Within HSE06 ΔSCF on r2SCAN+rVV10 geometries, a C atom (in C6H18HfN3; bonded to 3 H and N; one of 2 alike) of the adsorbed product of the step O-Hf(NEtMe)3* + NH3 → O-Hf(NH2)(NEtMe)2* + HNEtMe (earlier: Hf(NEtMe)4 binds at O-H and loses NEtMe as HNEtMe) on silanol-terminated SiO2 (α-cristobalite, (101) face) with 4.9 single ≡Si–OH sites per nm² (surface concentration Γ = 0.61 nm⁻²) (remark: not checked against measurements; the product may have lower forms) is found to have a XPS chemical shift of C 1s referenced to C bonded to 3 H and one N in TEMAHf vapor of 0.00 eV.